| Crystal | Symmetry | System | Method | Result |
|---|---|---|---|---|
| NiAs-type barium monoxide | #194 | -1% biaxial strain in the (0001) plane | r2SCAN | strain energy 2.142 meV/atom; half-trace of the in-plane stress tensor (compression negative) -1.694 GPa |
| ZnCd2Cl6 | - | ultrathin sheet, +1.2% biaxial strain in its plane | WC | strain energy 1.631 meV/atom; mean in-plane stress (σxx + σyy)/2 (negative in compression) 0.548 N/m |